Simulation summary

Crystal & Symmetry & System & Method & Remark & Result \\
\hline
C4H4GaI3N2 & P-1 & (010) in-plane biaxial strain of -3.6%, no out-of-plane cell relaxation & r²SCAN+D4 & doubtful & hole mass (harmonic mean over directions) 1.665 m_e \\
ZrP2O6H2 & P-3m1 & (0001) biaxial strain, ε = +0.8% & r2SCAN & - & calculated smallest direct gap 4.836 eV \\
Nb2Si3C5 & I-4m2 & (001) biaxial strain, ε = -3.6% & TM & - & density of states within about 0.2 eV of the Fermi level 0.281 states/eV per atom \\
TaWCo6 & Pmm2 & (001) biaxial strain, ε = +2% & PBEsol & - & density of states within about 0.2 eV of the Fermi level 0.931 states/eV per atom; spin polarisation near the Fermi level -4.85 %; largest spin moment on one atom 0.711 μB; energy relative to the unstrained cell 13.16 meV/atom; mean in-plane stress, positive in tension 9.070 GPa \\